Crystal & Space group & System & Functional & Workfunction [eV] & observed \\
\hline
rhombohedral Ti2In2N & R-3m, No. 166 & (10-14) surface, top layer TiIn, then N & r2SCAN & 3.88 & - \\
BaAl2Si2 & Cmcm & (100) surface, ending in BaAl2Si2 over BaAl2Si2 & r2SCAN & 3.37 & - \\
LaPdGa6 & P4/mmm & (001) surface, ending in La over Ga & r2SCAN & 2.53 & - \\
hexagonal Cu10Sn3 & P63/m, No. 176 & (0001) surface, top layer CuSn3, then 4 Cu & r2SCAN & 4.82 & - \\
Ti2AlN MAX phase & - & (10-11) surface, top layer N, then Al & r2SCAN & 4.39 & - \\
LaPd5 & P6/mmm & (10-11) surface, ending in half a plane of Pd over Pd and LaPd2 & r2SCAN & 4.26 & - \\
Fe2VGa & Fm-3m & (100) surface, ending in VGa over 2 Fe & r2SCAN & 4.37 & - \\
L21 Co2MnGe & - & (111) surface, top layer a half layer of Mn, then Co & r2SCAN & 3.92 & - \\
tetragonal Nb3As & P42/n, No. 86 & (100) surface, top layer Nb, then As & r2SCAN & 3.83 & - \\
NiPdSi2 & Pmc21 & (001) surface, ending in half a plane of Si over Si and NiPd & r2SCAN & 4.70 & - \\
monoclinic CoV2Se4 & C2/m, No. 12 & (001) surface, top layer Se, then a half layer of Co and V & r2SCAN & 5.52 & - \\
Cu2HgSnTe2Se2 & C2 & (110) surface, ending in half a plane of Se over Cu, Se and Sn & r2SCAN+rVV10 & 5.44 & - \\
hexagonal WSi2 & P6222 & (10-11) surface, ending in half a plane of Si over Si & r2SCAN & 4.59 & WSi2 (I4/mmm): work function 4.7 eV (300 K) \\
tetragonal Sc5NiPd4 & P4/mmm, No. 123 & (001) surface, top layer Pd, then Sc, Pd, Sc, Pd, Sc and Ni & r2SCAN & 4.50 & - \\
tetragonal SrAu2Al2 & P4/nmm, No. 129 & (001) surface, top layer a half layer of Sr, then Au & r2SCAN & 2.29 & - \\
orthorhombic TmNiSi2 & Cmcm, No. 63 & (131) surface, top layer Ni, then Si & r2SCAN & 4.15 & - \\